Computed values

Formula; Space group; Case; Theory; Remark; Result
Ni-for-Ti substitution at the (011) twin boundary of C54-TiSi2; -; 0.88 solute atoms per nm², with a the shortest axis and c the longest; PBEsol + Landauer transport; "the same calculation in r2SCAN missed its lab check on pure metals' clean boundaries; may not be converged"; "excess specific resistance relative to the clean boundary 0.443 fΩ m²; specific resistance 1.23 fΩ m²; mean electron reflection probability 42.9 %; Landauer conductance per unit area 0.3495 ×10¹⁵ S/m²"
gas-phase dissociation Mg(thd) → Mg + thd; -; thd: 2,2,6,6-tetramethyl-3,5-heptanedionato; PBE0-D3(BJ)//ωB97X-D3(BJ); not checked against measurements; bond dissociation energy D_0 3.43 eV
HfZrO4; Pc; Si on Hf's site, polar orthorhombic phase, Hf and Zr in alternate (001) planes, charge -1, spin 1/2, about C1 symmetry, nucleus: O with 2 Zr at 2.08 to 2.13 Å and 1 Hf at 2.15 Å, 2.64 Å from the atom with the most spin; DFT-HSE06; -; p-orbital spin population in the atom's PAW sphere 0.019 electrons
interstitial H in non-crystalline Ga-Zn oxide of metal ratio Ga:Zn = 1:1; -; charge -1, as a hydroxyl whose O is bonded to Zn at 1.99 Å, Zn at 2.01 Å, Zn at 2.04 Å, with the next O 1.54 Å from H; DFT-r2SCAN; "a learned potential made the glass; this method's wavenumbers just missed their lab check"; "O-H stretching vibration wavenumber without anharmonic correction 2531 1/cm; interatomic distance of the O–H bond 1.028 Å; net charge on H by Bader partitioning 0.61 e"
the aqueous cleavage of the Ge-Ge bond of Ge(GeH3)2(OH)-GeH3 (a cluster model of germanium) by HF; -; 3 further explicit waters, etchant at 1 mol/L, direct path with no adduct; ωB97M-V/C-PCM//B3LYP-D4; this method missed its lab check; "ΔG(separated reactants → reactant complex) at 25 °C 20.5 kJ mol⁻¹; Gibbs energy of the first transition state relative to the separated reactants (Ge-F forms, Ge-Ge breaks and 2 H transfers, 25 °C) 152.6 kJ/mol; Gibbs free energy of the intermediate (bond cleaved, new group on the central atom) relative to the separated reactants at 25 °C 143.6 kJ mol⁻¹; Gibbs free energy change from the separated reactants to the product complex at 25 °C 18.2 kJ mol⁻¹"
InGaZnO4 in the amorphous state; -; "O atom (bonded to 1 In and 2 Ga; 3.12 Å from the defect) at an O vacancy holding two H (charge +2; as one H on metal and a hydroxyl; the missing O was bonded to 2 Ga and 1 Zn; nearest metals Ga at 1.8 Å, Ga at 1.9 Å, Zn at 2.5 Å, Zn at 3.9 Å and Ga at 3.9 Å)"; DFT-r2SCAN; "not checked against measurements; a learned potential made the glass; without the cell's charged background, about 0.2 eV higher per unit of positive charge; with the core hole its sign may differ"; "ΔE_B(O 1s, initial state) with respect to the pristine-film O average 0.51 eV; initial-state O 1s core-level binding energy shift relative to the same atom in the defect-free structure 0.15 eV"
a-In–Ga–Zn–O with cation ratio In:Ga:Zn = 3:1:1; -; O atom (bonded to 1 In, 2 Ga and 1 Zn at 1.87 to 2.32 Å), defect-free, quenched sample 4; DFT-r2SCAN; "such values missed their lab check; a learned potential made the glass"; "oxygen-17 quadrupolar coupling C_Q -2.04 MHz; EFG asymmetry parameter η 0.85"
gas-phase reaction SiCl(CH3)3 + Si(NH2)3 → Si(CH3)3 + SiCl(NH2)3; -; "second reactant: a molecular model of a K centre, which is a threefold Si with an unpaired electron; surface modeled: silicon nitride"; PBE0-D3(BJ)//ωB97X-D3(BJ); not checked against measurements; enthalpy barrier at 298 K with respect to the free reactants on the doublet potential energy surface 42.6 kJ mol⁻¹
silicon vacancy (V_Si) near the interface of SiO2 with (001)-oriented Si0.75Ge0.25 coherently strained to silicon; -; 4.8 Å into the Si0.75Ge0.25 from interface 2, at a site bonded to 1 Ge + 3 Si; HISS; "one site in one model; a nearby site is lower; a lower state of another sort isn't counted; the same calculation in HSE06 missed its lab check"; "energy of the +1/0 transition level relative to the valence-band edge of Si0.75Ge0.25 0.10 eV; energy of the 0/-1 transition level relative to the valence-band edge of Si0.75Ge0.25 0.68 eV"
monoclinic hafnium oxide; -; Zr incorporated on the Hf sublattice neighboring an O monovacancy, on the O site with 4 Hf neighbours at a mean 2.20 Å, net spin 1 μB at charge +1 and 0 μB at charge 0, in a metastable form at charge +1; HISS; "the host also self-traps holes; such values missed their lab check"; PL band width W(0 K) for hole capture by the 0 state 0.50 eV
hydroxylated α-cristobalite SiO2(101) with 4.9 single silanols per nm²; -; etch step (*O)3Si(OH) + HF(g) → (*O)2SiF(OH) + *OH (HF breaking the Si-O back bond), 1.63 nm² cell; r²SCAN+rVV10; -; "zero-point vibrational energy correction to the barrier from the adsorbed state -0.06 eV; ZPE(TS) − ZPE(separated reactants) 0.03 eV; ZPVE correction to the adsorption energy before reaction 0.09 eV; ZPE correction to the reaction energy (separated reactants → product) 0.11 eV"
antimony-doped 4H-SiC (P6_3mc) containing 1.0×10²¹ cm⁻³ of substitutional Sb_Si (2.08% of that sublattice); -; periodic array of neutral dopants, site beside 4 C (hexagonal), at the undoped r2SCAN lattice, site symmetry 3m, no spin-orbit coupling; LAK on r²SCAN geometries; "the same calculation in HSE06 missed its lab check; another form is close in energy, and other methods may prefer it"; "rigid-band conductivity effective mass of the pure host at the same free-electron density 0.443 m₀; unscreened plasma frequency ħω_p (rigid-band model of the undoped host, same electron density) 1.77 eV"